Calculated properties

- SiO2-on-Si3N4 structure, N atom (bonded to 3 Si at 1.69 to 1.75 Å; 2.7 Å from the defect's centre; 6.5 Å into the amorphous Si3N4 from the interface) at an N vacancy (charge -2; spin moment 1 μB; 4.6 Å into the amorphous Si3N4 from the interface) in a stack: PBEsol ΔSCF on HSE06 geometries (remark: atoms' shifts narrowly missed their lab check; one small model of the interface; atoms move off their sites) initial-state term of ΔEB(N 1s) relative to the same atom in the defect-free model -1.03 eV, contribution of final-state screening to the nitrogen 1s XPS shift compared with the same atom without the defect 0.03 eV
- bare TiN(100), N atom (bonded to 2 H, and to Ti of the surface) of intact adsorbed NH2, coverage 0.86 per nm²: r2SCAN ΔSCF on r2SCAN+rVV10 geometries (remark: not checked against measurements) initial-state N 1s CLS vs N bonded to 3 H in NH3(g), after adding Φ of the adsorbate-free surface -1.14 eV
- β-Si3N4(0001) (6.0 NH2/nm², 6.0 NH/nm²), N atom (in F4H3MoN2; bonded to H, N and Mo) of the adsorbed product of the step N-MoF5* + N2H4 → N-MoF4(NHNH2)* + HF (earlier: MoF6 binds at N-H and loses F as HF), coverage 0.67 per nm²: r2SCAN ΔSCF on r2SCAN+rVV10 geometries (remark: its lab check passed, but had no case like this; the product may have lower forms) initial-state component of the N 1s binding energy shift with respect to the substrate line 2.62 eV
- clean Ru(0001) surface, N atom (in C8H24N4Ta; bonded to 2 C and Ta) of the adsorbed product of the step Ta(NMe2)5 → Ta(NMe2)4* + NMe2*, coverage 0.99 per nm²: r2SCAN ΔSCF on r2SCAN+rVV10 geometries (remark: not checked against measurements; the product may have lower forms) initial-state part of the N 1s shift (relative to N bonded to 2 C and Ta in gaseous Ta(NMe2)5, the mean over its unlike such atoms, after adding the adsorbate-free surface's work function) 2.06 eV
- Al0.25Ga0.75N capped with Si3N4 on its polar surfaces, N atom (bonded to 3 Si at 1.73 to 1.86 Å; 3.0 Å from the defect's centre; 3.9 Å into the amorphous Si3N4 from the interface at the N face (000-1) of Al0.25Ga0.75N) at an N vacancy (charge +2; spin moment 1 μB; 1.8 Å into the amorphous Si3N4 from the interface at the N face (000-1) of Al0.25Ga0.75N) in a stack: PBEsol ΔSCF on HSE06 geometries (remark: atoms' shifts narrowly missed their lab check; one small model of the interface; includes this model's interface dipole) N 1s ΔBE (initial-state part, ref. mean BE inside Al0.25Ga0.75N without the defect) 0.75 eV, N 1s core-level shift due to final-state screening, measured from the interior average of the Al0.25Ga0.75N with the defect absent 0.39 eV
- clean Cu(111) surface, N atom (bonded to 2 C, and to Cu of the surface) of intact adsorbed imidazole, coverage 1.14 per nm²: r2SCAN ΔSCF on r2SCAN+rVV10 geometries (remark: not checked against measurements) initial-state part of the N 1s shift (relative to N bonded to 2 C in gaseous imidazole, after adding the adsorbate-free surface's work function) 2.93 eV